{"formula": "GeHf3O8", "sg": "Pmmm", "xc": "DFT (PBE)", "ρ_calc [g/cm³]": 8.347, "a-axis lattice constant [Å]": 3.169}